First-principles data

wurtzite AlN with Mg on 8.33% of the cation sites and Zr on 8.33% of the cation sites, (0001) film at -2% biaxial strain, one quasi-random Al40Mg4Zr4N48 cell by r2SCAN+rVV10 (remark: not checked against measurements) -> longitudinal sound speed along c at open circuit 10.30 km/s
alpha-GaN, F on the N site, growth conditions chosen to minimise the dopant's formation energy, chemical potentials of -3.88 eV (F) and -1.3 eV (N) referenced to the elements by r2SCAN with HSE06 band edges (remark: not checked against measurements) -> formation energy with Fermi level at valence band top (charge +2) -2.18 eV, formation energy with Fermi level at valence band top (charge 0) 3.13 eV, formation energy with Fermi level in mid gap 1.03 eV